* an adlayer of Me-amd on Al-terminated NiAl(100), 1.0 nm² cell, Me-amd: N,N'-dimethylacetamidinate: RPBE//rev-vdW-DF2 (remark: not checked against measurements) mean formation energy per adsorbate (1.0 per nm², against CH4(g), NH3(g) and H2(g)) 3.46 eV, mean formation energy per adsorbate (2.0 per nm², against CH4(g), NH3(g) and H2(g)) 3.71 eV, mean formation energy per adsorbate (3.0 per nm², against CH4(g), NH3(g) and H2(g)) 4.08 eV, mean formation energy per adsorbate (4.0 per nm², against CH4(g), NH3(g) and H2(g)) 5.05 eV